When a Lu-for-Sn substitution in cubic barium stannate (1 in 8) is calculated with GGA-PBEsol, the substitution energy E_sub is -3.17 eV. When the (010) facet of Hf2N (dihafnium nitride) in Pnnm, no. 58 (8.2 Å film) is calculated with optB88-vdW, the DOS within ~0.2 eV of EF is 0.863 states/eV per atom. We ran r²SCAN on cubic antiperovskite Sr3SnO and found that its ΔEf is -1.72 eV per atom. When ordered ScTe0.5Se0.5 in P-6m2, no. 187 is calculated with r2SCAN+SOC (remark: doubtful: it includes the strain energy of another functional's geometry), the ΔEf is -1.56 eV per atom.